Calculations on the etch step (*O)3Si(NH2) + HF(g) + H2O(g) → (*O)2SiF(NH2) + *OH + H2O(g) (HF breaking the Si-O back bond, with H2O as the proton's relay) on hydroxylated α-cristobalite SiO2(101) (4.9 OH/nm², single silanols) (A_cell = 1.63 nm²) with HSE06-D3(BJ)//r2SCAN+rVV10 with a ωB97M-V cluster correction (remark: r2SCAN+rVV10 missed its lab check on barriers) yield a reaction barrier measured from the adsorbed initial state of 1.08 eV, a TS energy relative to isolated reactants of -0.15 eV and a reverse barrier height measured from the adsorbed product state of 0.06 eV.

Calculations on an isolated pair of neutral Se and Br atoms (lowest electronic state found, relative to the separate atoms) with scalar-relativistic r2SCAN (remark: not checked against measurements) yield an interatomic potential at 0.3 Å of 7709.8 eV, an interatomic potential at 0.35 Å of 5171.3 eV, an interatomic potential at 0.4 Å of 3616.1 eV, an interatomic potential at 0.45 Å of 2576.8 eV, an interatomic potential at 0.5 Å of 1888.5 eV and an interatomic potential at 0.6 Å of 1075.4 eV.